At the r²SCAN level, La3SnO2 in I4/mmm shows a specific surface energy of the easiest face in its most favourable termination of 0.48 J/m² and a work function ϕ of the energetically favoured termination of the easiest-to-form crystal face of 3.11 eV.

According to r²SCAN, TaMnGe in P-62m has a crystal density of 11.40 g/cc, an energy above the lowest-energy combination of other phases of -33 meV atom⁻¹, an atomization energy per atom of 5.33 eV per atom and a total density of states (TDOS) at EF of 0.40 per eV per atom.

According to r²SCAN, the (001) surface of U5O4S5 in I4/mmm has a WF of 4.93 eV.

According to r²SCAN, the (100) facet of In8Ag3Ca3 in Immm has an Ead (intact H2, r2SCAN) of -0.11 eV.

According to r²SCAN, the (001) facet of TaSi in P4/nmm has a specific surface energy of 1.31 J/m².

According to r2SCAN+D4, SbB15Se16 in Cm has a bulk modulus B0 of 38 GPa.

According to r²SCAN, Ru2SrO8 in R-3 has a bulk modulus B0 of 24 GPa.

At the r²SCAN level, Rh4Sc5Ge10 in P4/mbm shows a G of 50 GPa and an elastic modulus of 131 GPa.

At the HSEsol level, Mg8Hg3BeSe12 in P1 shows a theoretical band gap with SOC of 2.31 eV, a crystal density of 4.75 g/cc and an energy above the lowest-energy combination of other phases of 40 meV atom⁻¹.

At the r²SCAN level, hexavanadium tridecaoxide in C2/m shows a heat of formation of -2.59 eV per atom. In experiments on V6O13 (C2/m), the formation enthalpy is -4455 kJ/mol.

According to r²SCAN, the (11-20) facet of NbTa6 in R-3 has a specific surface energy of 2.74 J/m².

At the r²SCAN level, calcite-type TiBO3 in R-3c shows a bulk modulus B0 of 192 GPa.